First-principles data

Q: What does r2SCAN give for an O atom (bonded to 1 In and 2 Ga; 3.44 Å from the defect) at interstitial H (charge -1; as a hydroxyl; nearest metals Ga at 2.4 Å, Zn at 2.4 Å, In at 2.5 Å, In at 2.8 Å and Ga at 3.3 Å) in a-InGaZnO4 obtained at a quenching rate of 3 K ps⁻¹ (remark: such values missed their lab check; a learned potential made the glass; it may ionize in a larger cell; metals trap two of the electrons, and in HSE06 such forms are almost never as stable as charge +1; includes a lasting rearrangement of the glass)?
A: The quadrupole coupling C_Q of ¹⁷O is 4.58 MHz and the field-gradient asymmetry η is 0.56.

Task: estimate the optB88-vdW//rev-vdW-DF2 result for Si2H6(ad) → SiH3SiH2(ad) + H(ad) on Ni/Si-terminated NiSi(111) precovered with CH2CHCH2 at 1.7 × 10¹⁴ cm⁻² (surface cell area 1.16 nm²) (remark: the same calculation in rev-vdW-DF2 missed its lab check on clean surfaces' barriers; it binds differently on the clean surface; the clean surface's value is doubtful).
Answer: energy of the transition state less that on the clean surface, both relative to the gas 0.02 eV